Simulation summary

| Compound | Case | Method | Remark | Result |
|---|---|---|---|---|
| Ar–Rb pair (neutral atoms, isolated) | lowest-energy electronic solution found, vs. two non-interacting atoms | scalar-relativistic r2SCAN | not checked against measurements | interaction energy ΔE_int at 0.5 Å 1267.3 eV; interaction energy ΔE_int at 0.6 Å 727.8 eV; interaction energy ΔE_int at 0.7 Å 458.3 eV; interaction energy ΔE_int at 0.8 Å 304.5 eV; interaction energy ΔE_int at 0.9 Å 206.3 eV; interaction energy ΔE_int at 1 Å 139.9 eV |
| Se–Hf pair (neutral atoms, isolated) | lowest-energy electronic solution found, vs. two non-interacting atoms | scalar-relativistic PBE0 | not checked against measurements; lacks spin-orbit coupling, which matters here | interaction energy ΔE_int at 1 Å 191.5 eV; interaction energy ΔE_int at 1.1 Å 121.9 eV; interaction energy ΔE_int at 1.2 Å 78.37 eV; interaction energy ΔE_int at 1.3 Å 50.94 eV; interaction energy ΔE_int at 1.4 Å 32.48 eV; interaction energy ΔE_int at 1.5 Å 19.36 eV |
| K–Cr pair (neutral atoms, isolated) | lowest-energy electronic solution found, vs. two non-interacting atoms | scalar-relativistic ωB97M-V | not checked against measurements | interaction energy ΔE_int at 0.2 Å 8742.0 eV; interaction energy ΔE_int at 0.25 Å 5498.0 eV; interaction energy ΔE_int at 0.3 Å 3603.9 eV; interaction energy ΔE_int at 0.35 Å 2442.0 eV; interaction energy ΔE_int at 0.4 Å 1701.0 eV; interaction energy ΔE_int at 0.45 Å 1224.2 eV |
| S–Os pair (neutral atoms, isolated) | lowest-energy electronic solution found, vs. two non-interacting atoms | scalar-relativistic r2SCAN | not checked against measurements | interaction energy ΔE_int at 0.3 Å 7130.1 eV; interaction energy ΔE_int at 0.35 Å 4776.0 eV; interaction energy ΔE_int at 0.4 Å 3309.0 eV; interaction energy ΔE_int at 0.45 Å 2336.3 eV; interaction energy ΔE_int at 0.5 Å 1679.7 eV; interaction energy ΔE_int at 0.6 Å 925.4 eV |
| Al–Te pair (neutral atoms, isolated) | lowest-energy electronic solution found, vs. two non-interacting atoms | scalar-relativistic ωB97M-V | not checked against measurements | interaction energy ΔE_int at 1.8 Å 1.928 eV; interaction energy ΔE_int at 2 Å -1.461 eV; interaction energy ΔE_int at 2.2 Å -2.750 eV |
| an isolated pair of neutral Na and P atoms | lowest electronic state found, relative to the separate atoms | scalar-relativistic ωB97M-V | not checked against measurements | interaction energy ΔE_int at 0.35 Å 1090.1 eV; interaction energy ΔE_int at 0.4 Å 795.0 eV; interaction energy ΔE_int at 0.45 Å 605.0 eV; interaction energy ΔE_int at 0.5 Å 476.1 eV; interaction energy ΔE_int at 0.6 Å 278.3 eV; interaction energy ΔE_int at 0.7 Å 160.8 eV |
| Cd–In pair (neutral atoms, isolated) | lowest-energy electronic solution found, vs. two non-interacting atoms | scalar-relativistic ωB97M-V | not checked against measurements | interaction energy ΔE_int at 0.35 Å 8952.9 eV; interaction energy ΔE_int at 0.4 Å 6188.3 eV; interaction energy ΔE_int at 0.45 Å 4481.6 eV; interaction energy ΔE_int at 0.5 Å 3342.7 eV; interaction energy ΔE_int at 0.6 Å 1906.2 eV; interaction energy ΔE_int at 0.7 Å 1096.5 eV |
| Mg–Rb pair (neutral atoms, isolated) | lowest-energy electronic solution found, vs. two non-interacting atoms | scalar-relativistic CCSD(T) | not checked against measurements | interaction energy ΔE_int at 1.3 Å 34.87 eV; interaction energy ΔE_int at 1.4 Å 25.12 eV; interaction energy ΔE_int at 1.5 Å 18.29 eV; interaction energy ΔE_int at 1.6 Å 13.52 eV; interaction energy ΔE_int at 1.8 Å 7.867 eV; interaction energy ΔE_int at 2 Å 4.965 eV |
| Ar–K pair (neutral atoms, isolated) | lowest-energy electronic solution found, vs. two non-interacting atoms | scalar-relativistic CCSD(T) | not checked against measurements | interaction energy ΔE_int at 0.45 Å 1072.8 eV; interaction energy ΔE_int at 0.5 Å 813.7 eV; interaction energy ΔE_int at 0.6 Å 502.5 eV; interaction energy ΔE_int at 0.7 Å 332.2 eV; interaction energy ΔE_int at 0.8 Å 219.5 eV; interaction energy ΔE_int at 0.9 Å 144.0 eV |
| Ca–Hf pair (neutral atoms, isolated) | lowest-energy electronic solution found, vs. two non-interacting atoms | scalar-relativistic ωB97M-V | not checked against measurements | interaction energy ΔE_int at 0.7 Å 602.6 eV; interaction energy ΔE_int at 0.8 Å 362.4 eV; interaction energy ΔE_int at 0.9 Å 224.2 eV |
| an isolated pair of neutral Y and Os atoms | lowest electronic state found, relative to the separate atoms | scalar-relativistic LDA | not checked against measurements; lacks spin-orbit coupling, which matters here | interaction energy ΔE_int at 1.8 Å -3.561 eV; interaction energy ΔE_int at 2 Å -5.686 eV |
| Co–Xe pair (neutral atoms, isolated) | lowest-energy electronic solution found, vs. two non-interacting atoms | scalar-relativistic Hartree-Fock | not checked against measurements | interaction energy ΔE_int at 0.3 Å 8963.6 eV; interaction energy ΔE_int at 0.35 Å 6041.7 eV; interaction energy ΔE_int at 0.4 Å 4241.7 eV; interaction energy ΔE_int at 0.45 Å 3030.2 eV; interaction energy ΔE_int at 0.5 Å 2161.9 eV; interaction energy ΔE_int at 0.6 Å 1170.1 eV |
| I–Os pair (neutral atoms, isolated) | lowest-energy electronic solution found, vs. two non-interacting atoms | scalar-relativistic LDA | not checked against measurements | interaction energy ΔE_int at 0.4 Å 8592.3 eV; interaction energy ΔE_int at 0.45 Å 5962.4 eV; interaction energy ΔE_int at 0.5 Å 4283.4 eV; interaction energy ΔE_int at 0.6 Å 2370.9 eV; interaction energy ΔE_int at 0.7 Å 1363.4 eV; interaction energy ΔE_int at 0.8 Å 807.2 eV |
| Rh–Sb pair (neutral atoms, isolated) | lowest-energy electronic solution found, vs. two non-interacting atoms | scalar-relativistic r2SCAN | not checked against measurements | interaction energy ΔE_int at 1.4 Å 43.65 eV; interaction energy ΔE_int at 1.5 Å 26.83 eV; interaction energy ΔE_int at 1.6 Å 15.68 eV; interaction energy ΔE_int at 1.8 Å 3.938 eV; interaction energy ΔE_int at 2 Å -0.586 eV; interaction energy ΔE_int at 2.2 Å -1.932 eV |
| an isolated pair of neutral Ni and Bi atoms | lowest electronic state found, relative to the separate atoms | scalar-relativistic ωB97M-V | not checked against measurements; lacks spin-orbit coupling, which matters here | interaction energy ΔE_int at 1 Å 197.3 eV; interaction energy ΔE_int at 1.1 Å 124.1 eV; interaction energy ΔE_int at 1.2 Å 78.25 eV; interaction energy ΔE_int at 1.3 Å 49.73 eV; interaction energy ΔE_int at 1.4 Å 31.45 eV; interaction energy ΔE_int at 1.5 Å 19.76 eV |
| O–Os pair (neutral atoms, isolated) | lowest-energy electronic solution found, vs. two non-interacting atoms | scalar-relativistic MP2 | not checked against measurements | interaction energy ΔE_int at 0.6 Å 483.2 eV; interaction energy ΔE_int at 0.7 Å 262.9 eV |
| an isolated pair of neutral Si and Sn atoms | lowest electronic state found, relative to the separate atoms | scalar-relativistic r2SCAN | not checked against measurements | interaction energy ΔE_int at 0.25 Å 7536.4 eV; interaction energy ΔE_int at 0.3 Å 5019.4 eV; interaction energy ΔE_int at 0.35 Å 3489.9 eV; interaction energy ΔE_int at 0.4 Å 2457.7 eV; interaction energy ΔE_int at 0.5 Å 1309.4 eV; interaction energy ΔE_int at 0.6 Å 767.0 eV |
| an isolated pair of neutral Sr and Rh atoms | lowest electronic state found, relative to the separate atoms | scalar-relativistic Hartree-Fock | not checked against measurements | interaction energy ΔE_int at 0.7 Å 847.7 eV; interaction energy ΔE_int at 0.8 Å 519.5 eV; interaction energy ΔE_int at 0.9 Å 315.0 eV; interaction energy ΔE_int at 1 Å 191.7 eV; interaction energy ΔE_int at 1.1 Å 118.4 eV; interaction energy ΔE_int at 1.2 Å 74.17 eV |
| an isolated pair of neutral Rh and Pt atoms | lowest electronic state found, relative to the separate atoms | scalar-relativistic LDA | not checked against measurements; lacks spin-orbit coupling, which matters here | interaction energy ΔE_int at 1.1 Å 152.1 eV; interaction energy ΔE_int at 1.2 Å 93.40 eV; interaction energy ΔE_int at 1.3 Å 56.96 eV; interaction energy ΔE_int at 1.4 Å 33.35 eV; interaction energy ΔE_int at 1.5 Å 18.36 eV; interaction energy ΔE_int at 1.6 Å 8.937 eV |
| Na–W pair (neutral atoms, isolated) | lowest-energy electronic solution found, vs. two non-interacting atoms | scalar-relativistic r2SCAN | not checked against measurements; lacks spin-orbit coupling, which matters here | interaction energy ΔE_int at 0.9 Å 144.3 eV; interaction energy ΔE_int at 1 Å 95.47 eV; interaction energy ΔE_int at 1.1 Å 63.39 eV; interaction energy ΔE_int at 1.2 Å 41.84 eV; interaction energy ΔE_int at 1.3 Å 28.03 eV; interaction energy ΔE_int at 1.4 Å 19.17 eV |
| an isolated pair of neutral C and Re atoms | lowest electronic state found, relative to the separate atoms | scalar-relativistic ωB97M-V | not checked against measurements | interaction energy ΔE_int at 0.5 Å 683.6 eV; interaction energy ΔE_int at 0.6 Å 379.0 eV; interaction energy ΔE_int at 0.7 Å 215.7 eV |
| an isolated pair of neutral K and Mn atoms | lowest electronic state found, relative to the separate atoms | scalar-relativistic r2SCAN | not checked against measurements | interaction energy ΔE_int at 1.8 Å 3.836 eV; interaction energy ΔE_int at 2 Å 2.244 eV; interaction energy ΔE_int at 2.2 Å 1.333 eV; interaction energy ΔE_int at 2.4 Å 0.750 eV; interaction energy ΔE_int at 2.6 Å 0.378 eV; interaction energy ΔE_int at 2.8 Å 0.162 eV |
| Mg–Cs pair (neutral atoms, isolated) | lowest-energy electronic solution found, vs. two non-interacting atoms | scalar-relativistic LDA | not checked against measurements | interaction energy ΔE_int at 0.5 Å 1232.2 eV; interaction energy ΔE_int at 0.6 Å 733.8 eV; interaction energy ΔE_int at 0.7 Å 452.0 eV; interaction energy ΔE_int at 0.8 Å 281.5 eV; interaction energy ΔE_int at 0.9 Å 181.6 eV; interaction energy ΔE_int at 1 Å 122.7 eV |
| He–V pair (neutral atoms, isolated) | lowest-energy electronic solution found, vs. two non-interacting atoms | scalar-relativistic PBE0 | not checked against measurements | interaction energy ΔE_int at 0.25 Å 729.7 eV; interaction energy ΔE_int at 0.3 Å 489.1 eV; interaction energy ΔE_int at 0.35 Å 336.5 eV; interaction energy ΔE_int at 0.4 Å 237.6 eV; interaction energy ΔE_int at 0.45 Å 172.2 eV; interaction energy ΔE_int at 0.5 Å 128.0 eV |